## Pb4SSe3 (Cmmm)
PET-OMat-S (machine-learned potential) results
E_form: -0.56 eV per atom

## RbKMgSnTe4 (P4222)
PBEsol results
V/N: 32.9 Å^3/atom

## Rb2Ga2PbSn (P4mm)
r2SCAN results
E_form: -0.22 eV per atom

## Na2Ba2UO2S4 (P-1), +3% biaxial strain parallel to (001)
r2SCAN results
remark: without LO-TO splitting
highest-frequency Γ mode without LO–TO splitting: 668 cm^-1

## BaSrAu2S2F2 (P4mm)
PBEsol results
mass density: 7.842 g/cm³
mean nearest-neighbour distance: 2.571 angstrom
a-axis length: 4.135 angstrom
c: 8.931 angstrom
mean distance between the gold site and the 4 closest atoms: 2.664 angstrom

## Y4AlS3 (I4/mmm)
vdW-DF3-opt1 results
V/N: 22.0 Å^3/atom

## LiAlSiGeO6 (P2)
PBEsol results
V/N: 14.0 Å^3/atom

## Ba2CaNbSe6 (C2/m)
PBEsol results
average DOS within approximately ±0.2 eV of the Fermi level: 0.280 states/eV per atom

## UPb (Pm-3m)
rVV10 results
remark: doubtful: the cell is unstable against strain in DFT
elastic constant C11: 52.25 GPa
elastic constant C12: 72.48 GPa
elastic constant C44: 37.66 GPa

## GaAl5P4As2 (Cm), +1% biaxial strain parallel to (001)
PET-OMAD-S+D3(BJ) (machine-learned potential) results
strain energy per atom: 1.755 meV per atom
average in-plane stress (tensile positive): 1.344 GPa

## PbZn2O3 (Immm)
vdW-DF-cx results
lowest optical-branch frequency at the BZ center (negative for an imaginary mode): -105.5 cm^-1

## InSnCu2 (P-6m2)
HSE06 results
calculated band-gap energy: 0.00 eV

## arsenous chloride (R-3), 6 GPa
DSH results
calculated band-gap energy: 4.95 eV

## Zr2Co4MgZn (Amm2)
HSE06 results
calculated band-gap energy: 0.00 eV

## La3Ni2Ge2 (Immm)
optPBE-vdW results
V/N: 24.0 Å^3/atom

## Hf3ZrSe3Te5 (P3m1), 3 GPa
optPBE-vdW results
average DOS within approximately ±0.4 eV of the Fermi level: 0.272 states/eV per atom

## Pb3Sn2MgS6 (C2/m)
PET-OMAD-S (machine-learned potential) results
V/N: 23.7 Å^3/atom

## rock-salt InP (Fm-3m)
HSE03 results
average DOS within approximately ±0.2 eV of the Fermi level: 0.454 states/eV per atom
mean magnitude of the group velocity on the Fermi surface: 7.880 10⁵ m/s

## SrMgO4 (C2), +1% biaxial strain parallel to (100)
r2SCAN results
photon energy at which the absorption coefficient reaches 10 μm⁻¹: 4.039 eV
reflectance at 589 nm: 8.768 %
index of refraction n for 589 nm light: 1.841
absorption index k at 589 nm: 0.000
index of refraction n for 193 nm light: 1.995
absorption index k at 193 nm: 0.141

## WCo3 (Pm-3n), FM
r2SCAN results
E_form: 0.19 eV per atom

## PbBiSbB2O7 (R3)
HSE06 results
calculated band-gap energy: 2.93 eV

## Sc3Sb2Te (P63/mmc)
PET-MAD-S 1.6 (machine-learned potential) results
E_form: -1.24 eV per atom

## SrCaTi2O6 (Pmn21)
HSE06 results
calculated minimum direct band gap: 3.748 eV

## YAuOS (Cmme), -1% biaxial strain parallel to (001)
r2SCAN results
calculated band-gap energy: 0.74 eV